DFT results

We ran r2SCAN+rVV10//rev-vdW-DF2 on adsorbed NH on Al/Ru-terminated RuAl(110) (remark: the same calculation in rev-vdW-DF2 missed its lab check; the slab's lower magnetic state isn't used) and found that its ΔE_f [NH3(g)/H2(g) reference] is -0.63 eV.

When C2H5 adsorbed on Ru(0001) precovered with 2.9 tmm per nm² (1.02 nm² cell, tmm: trimethylenemethane) is calculated with rev-vdW-DF2 (remark: this method missed its lab check on clean surfaces), the ΔE_f [CH4(g)/H2(g) reference] is 1.48 eV and the shift in adsorption energy vs. the clean surface (positive if weaker) is 0.74 eV.

When Cu(C2H4) adsorbed on Al/Cu-terminated θ-CuAl2 (101) slab is calculated with RPBE//rev-vdW-DF2 (remark: the same calculation in rev-vdW-DF2 missed its lab check), the formation energy (reference species: Cu(s), CH4(g), H2(g)) is 2.22 eV.

When O-vacancy defect near the interface of an amorphous ZrO2 film on amorphous Al2O3 (3.2 Å into the amorphous ZrO2 from interface 1, site bonded to 3 Zr, E_F at the VBM of amorphous ZrO2, vs. O2 molecules) is calculated with r2SCAN (remark: one site in one model; not checked against measurements), the defect formation energy E_f for q = +1 is 2.31 eV and the defect formation energy E_f for q = 0 is 5.96 eV.